First-principles data

Q: What does r2SCAN with HSE06 band edges give for Ge on B's site in AgBO2 (Cc) (in equilibrium with the phases into which the crystal would decompose) (remark: further charges may be stable)?
A: The defect formation energy at mid-gap is 2.05 eV.